Computed values

monoclinic Ba₆TeSe₃Cl₂ [C2/m] / r²SCAN+rVV10 / volume 35.6 Å³/atom
SrAu2Sb [Cmcm] / DFT-r2SCAN / volume 24.2 Å³/atom
tetragonal CePt₂GaSi [P4/nmm] / DFT-r2SCAN / volume 18.4 Å³/atom
monoclinic Li₃SmDy₂Se₆ [C2/m] / DFT-r2SCAN / volume 23.5 Å³/atom
Ti4NbN4 [I4/m] / DFT-r2SCAN / volume 10.7 Å³/atom
tetragonal Hf₂TaGa₂ [P4/mbm] / DFT-r2SCAN / volume 18.2 Å³/atom
monoclinic BaLaCr₂O₈ [C2] / r²SCAN+U / volume 18.3 Å³/atom
triclinic CsSeS [P1̄] / r²SCAN+rVV10 / volume 35.2 Å³/atom
VRh6Zn5 [Cmmm] / DFT-r2SCAN / volume 13.3 Å³/atom
triclinic LiBiBO₃ [P1̄] / DFT-r2SCAN / volume 13.6 Å³/atom
cubic Ca₆Sb₂ON [Fm3̄m] / DFT-r2SCAN / volume 22.3 Å³/atom
KSbCl4 [C2/c] / r²SCAN+rVV10 / volume 29.4 Å³/atom
monoclinic Sc₃AsTe [P2₁/m] / DFT-r2SCAN / volume 22.7 Å³/atom
SrCu2TiS4 [I222] / DFT-r2SCAN / volume 21.2 Å³/atom
rhombohedral Ag₃BiSe₃ [R3c] / r²SCAN+rVV10 / volume 24.0 Å³/atom
trigonal WMoCr [P3m1] / DFT-r2SCAN / volume 14.4 Å³/atom